{"formula": "rhombohedral SrLaAsTe", "sg": "R3m, No. 160", "xc": "r2SCAN + SOC", "remark": "The undoped crystal's own electrons and holes change the coefficient by 10 μV/K or more up to 10¹⁸ per cm³ at 900 K, and the second set's often at heavier doping and lower temperature too. Those values hang on the gap, and on giving electrons and holes the same relaxation time. r2SCAN usually makes a gap too narrow. HSE06 gives these bands a gap of 1.12 eV", "intrinsic Seebeck coefficient at 600 K [uV/K]": -249, "intrinsic Seebeck coefficient at 900 K [uV/K]": -220}
{"formula": "BaMg2Ge2", "sg": "I4/mmm", "xc": "r2SCAN + SOC", "remark": "The undoped crystal's own electrons and holes change the coefficient by 10 μV/K or more up to 10²⁰ per cm³ at 300 K, up to 10²¹ at 600 K and up to 10²¹ at 900 K, and the second set's often at heavier doping and lower temperature too. Those values, of which some even have their sign reversed, hang on the overlap, and on giving electrons and holes the same relaxation time. r2SCAN can close a real gap. HSE06 gives these bands no gap", "intrinsic Seebeck coefficient at 300 K [uV/K]": -1, "intrinsic Seebeck coefficient at 600 K [uV/K]": -13, "intrinsic Seebeck coefficient at 900 K [uV/K]": -26}
{"formula": "orthorhombic Al5P3Se3", "sg": "Pmm2, No. 25", "xc": "r2SCAN + SOC", "intrinsic Seebeck coefficient at 600 K [uV/K]": -460, "intrinsic Seebeck coefficient at 900 K [uV/K]": -338}
{"formula": "monoclinic ordered Hg0.5Cd0.5Se", "sg": "Cm, No. 8", "xc": "HSE06 + SOC", "S (undoped, highest-σ direction, 300 K) [uV/K]": -735, "S (undoped, highest-σ direction, 600 K) [uV/K]": -359, "S (undoped, highest-σ direction, 900 K) [uV/K]": -233, "zero-doping Seebeck coefficient at 300 K in the second most conductive principal direction [uV/K]": -743, "zero-doping Seebeck coefficient at 600 K in the second most conductive principal direction [uV/K]": -361, "zero-doping Seebeck coefficient at 900 K in the second most conductive principal direction [uV/K]": -238}
{"formula": "tetragonal ZnInAlSe4", "sg": "I-4, No. 82", "xc": "r2SCAN + SOC", "a-axis Seebeck coefficient αa (undoped, T = 900 K) [uV/K]": -679, "intrinsic c-axis thermopower at 900 K [uV/K]": -627}
{"formula": "monoclinic Ba2Ca3Bi4", "sg": "P2_1/c, No. 14", "xc": "HSE06 + SOC", "S (undoped, highest-σ direction, 300 K) [uV/K]": 335, "S (undoped, highest-σ direction, 600 K) [uV/K]": 310, "S (undoped, highest-σ direction, 900 K) [uV/K]": 245, "zero-doping Seebeck coefficient at 300 K in the second most conductive principal direction [uV/K]": 46, "zero-doping Seebeck coefficient at 600 K in the second most conductive principal direction [uV/K]": 149, "zero-doping Seebeck coefficient at 900 K in the second most conductive principal direction [uV/K]": 138}
{"formula": "3R-tungsten disulfide", "sg": "R3m, No. 160", "xc": "HSE06 + SOC", "a-axis Seebeck coefficient αa (undoped, T = 900 K) [uV/K]": -150, "intrinsic c-axis thermopower at 900 K [uV/K]": -22}
{"formula": "orthorhombic Cu2C3N3H3I2", "sg": "Cmc2_1, No. 36", "xc": "r2SCAN + SOC", "remark": "The undoped crystal's own electrons and holes change the coefficient by 10 μV/K or more up to 10¹⁹ per cm³ at 900 K, and the second set's often at heavier doping and lower temperature too. Those values hang on the gap, and on giving electrons and holes the same relaxation time. r2SCAN usually makes a gap too narrow. HSE06 gives these bands a gap of 2.00 eV", "a-axis Seebeck coefficient αa (undoped, T = 600 K) [uV/K]": 546, "a-axis Seebeck coefficient αa (undoped, T = 900 K) [uV/K]": 421, "Seebeck tensor component Sbb at 600 K without doping [uV/K]": 282, "Seebeck tensor component Sbb at 900 K without doping [uV/K]": 300, "intrinsic c-axis thermopower at 600 K [uV/K]": 415, "intrinsic c-axis thermopower at 900 K [uV/K]": 322}